Computed values

r2SCAN+rVV10 gives the reaction Al-N + H2 → Al-H + H-N of one molecule with one Al-N bond in amorphous Al3O3N (at one 1.93 Å bond picked for a low product, with the attacked Al bonded to 2 O and 2 N, and the leaving N to 4 Al at angles of 100°, 107° and 107° to the bond, with the molecule beside it, before it reacts) (remark: a learned potential made the glass; other bonds change too) a net atomic charge on the attacked Al (Bader) of 2.44 e, a leaving N Bader charge of -2.36 e, a Bader charge on the attacking H atom of the molecule of 0.12 e and a Bader charge of the transferred hydrogen of -0.20 e.